formula & system & method & remark & result \\
\hline
amorphous SiO2 of low density & one HF molecule & r2SCAN+rVV10 & not checked against measurements; the glass is a bond-switching model & binding energy at the deepest site in the host (free gas as zero, negative if bound, median across 5 cells) -0.48 eV; energy of solution from the free gas into the most stable site, zero-point energy included (negative if bound, median of 5 simulation cells) -0.41 eV \\
fluorinated silicate glass (SiOF) containing 7 at.% F (Si$_{36}$F$_{8}$O$_{68}$ cell) & one HCl molecule & PBE0-D3(BJ) on r2SCAN+rVV10 geometries & not checked against measurements; the glass is a bond-switching model & binding energy at the deepest site in the host (free gas as zero, negative if bound, median across 5 cells) -0.38 eV \\
organosilicate glass (SiCOH) with one methyl group to each Si (modelled as Si22C22O33H66) & one Xe atom & rev-vdW-DF2 on r2SCAN+rVV10 geometries & not checked against measurements; the glass is a bond-switching model & binding energy at the deepest site in the host (free gas as zero, negative if bound, median across 5 cells) -0.10 eV \\
hydrogenated amorphous silicon (a-Si:H) containing 10% hydrogen (H$_{12}$Si$_{108}$ supercell) & one HCl molecule & rev-vdW-DF2 on r2SCAN+rVV10 geometries & not checked against measurements; a learned potential made the glass; for the intact gas, which may also react with the glass & binding energy at the deepest site in the host (free gas as zero, negative if bound, median across 5 cells) -0.17 eV \\
porous OSG low-k dielectric (SiCOH) with Si:CH3 = 3:2 (represented by Si$_{27}$C$_{18}$O$_{45}$H$_{54}$) & one NH3 molecule & PBE0-D3(BJ) on r2SCAN+rVV10 geometries & not checked against measurements; the glass is a bond-switching model & binding energy at the deepest site in the host (free gas as zero, negative if bound, median across 5 cells) -0.38 eV \\
amorphous silicon oxycarbide with 9% C and no H (modelled as Si42C10O64) & one CH4 molecule & rev-vdW-DF2 on r2SCAN+rVV10 geometries & not checked against measurements; the glass is a bond-switching model & binding energy at the deepest site in the host (free gas as zero, negative if bound, median across 5 cells) -0.36 eV \\
amorphous SiOCN containing 11 atomic percent hydrogen (modeled as Si$_{40}$O$_{40}$N$_{18}$C$_{10}$H$_{14}$) & one CH4 molecule & r2SCAN+rVV10 & not checked against measurements; the glass is a bond-switching model & binding energy at the deepest site in the host (free gas as zero, negative if bound, median across 5 cells) -0.37 eV; energy of solution from the free gas into the most stable site, zero-point energy included (negative if bound, median of 5 simulation cells) -0.33 eV \\
organosilicate glass (SiCOH) with 25% of its bridges as Si-CH$_{2}$-Si (Si$_{32}$C$_{16}$O$_{48}$H$_{32}$ model) & one NO molecule & r2SCAN on r2SCAN+rVV10 geometries & not checked against measurements; the glass is a bond-switching model; the search can miss sites where the gas takes an electron or reacts; in some cells a lower site may be missing & binding energy at the deepest site in the host (free gas as zero, negative if bound, median across 5 cells) -0.12 eV \\